First-principles data

An O atom (bonded to 1 In, 1 Ga and 1 Zn; 2.73 Å from the defect) at interstitial H (charge -1; as a hydroxyl; nearest metals Ga at 2.5 Å, In at 2.6 Å, Zn at 2.8 Å, In at 3.0 Å and In at 3.1 Å) in amorphous InGaZnO4 of low density (5.24 g/cm³) was studied in LAK on r2SCAN geometries (remark: such values missed their lab check; a learned potential made the glass; metals trap two of the electrons, and in HSE06 such forms are almost never as stable as charge +1), where its ¹⁷O quadrupolar coupling constant C_Q equals 5.59 MHz.